## AlSb (aluminium antimonide) [F4̄3m], knocked-on aluminum atom, 144-atom simulation box at 0 K, one trajectory at recoil energy 20.6 eV, 4 bonded Sb neighbours, knock-on along [-1 0.15 0.55] at 46° to the direction towards one of them, Sb atom 5.0 Å forward along the recoil axis and 1.2 Å off it
r2SCAN molecular dynamics results
PKA displacement at t = 3.72 fs: 0.45 Å
PKA displacement at t = 5.62 fs: 0.67 Å
PKA displacement at t = 7.56 fs: 0.90 Å
PKA displacement at t = 10.59 fs: 1.23 Å
PKA displacement at t = 15.88 fs: 1.78 Å
PKA displacement at t = 24.41 fs: 2.65 Å

## InGaZnO₄ (indium gallium zinc oxide), knocked-on oxygen atom, layered, Ga/Zn-ordered structure, axes b < a < c, bonded to 2 Ga and 2 Zn, 182-atom cell at 0 K, kicked about 3° off [010], 33° from pointing at a bonded neighbour, on a line that passes 0.2 Å from the O atom 3.3 Å ahead, one trajectory after a recoil of 17.2 eV
r2SCAN molecular dynamics results
remark: may be off, as a trajectory didn't conserve energy well
PKA displacement at t = 3.12 fs: 0.44 Å
PKA displacement at t = 3.91 fs: 0.55 Å
PKA displacement at t = 5.5 fs: 0.75 Å
PKA displacement at t = 9.03 fs: 1.10 Å
PKA displacement at t = 13.18 fs: 1.44 Å
PKA displacement at t = 18.38 fs: 1.86 Å

## WSe2, recoiling Se atom, 2H polytype, bonded to 3 W, 150-atom cell at 0 K, at r2SCAN+rVV10's lattice, kicked along [0.7 0.3 -1 0.48], 31° from pointing at a bonded neighbour, on a line that passes 0.9 Å from the Se atom 4.6 Å ahead, one trajectory after a recoil of 67.5 eV
r2SCAN molecular dynamics results
PKA displacement at t = 698.21 fs: 3.07 Å
PKA displacement at t = 1039.66 fs: 3.22 Å
PKA displacement at t = 1561.57 fs: 3.39 Å

## GaP (gallium monophosphide) [F4̄3m], knocked-on phosphorus atom, 144-atom simulation box at 0 K, one trajectory at recoil energy 17.2 eV, 4 bonded Ga neighbours, knock-on along [0.17 -1 0.01] at 48° to the direction towards one of them, Ga atom 4.2 Å forward along the recoil axis and 1.6 Å off it
r2SCAN molecular dynamics results
PKA displacement at t = 435.99 fs: 5.67 Å